Simulation summary

Compound  Symmetry  Case  Functional  Result
Au  Fm-3m  (111) surface  the study of adsorption in BEEF-vdW (on RPBE's structures)  Bayesian error estimate for the COOH adsorption energy (BEEF-vdW) 0.18 eV; spread of the binding energy difference between adsorbed COOH and HCOO across the BEEF-vdW ensemble 0.12 eV; Bayesian error estimate for the HCOO adsorption energy (BEEF-vdW) 0.20 eV
NiPSe  P2_13  (100) surface, slab: large  the study of adsorption in BEEF-vdW (on RPBE's structures)  Bayesian error estimate for the COOH adsorption energy (BEEF-vdW) 0.20 eV; Bayesian error estimate for the HCOO adsorption energy (BEEF-vdW) 0.24 eV; spread of the binding energy difference between adsorbed COOH and HCOO across the BEEF-vdW ensemble 0.10 eV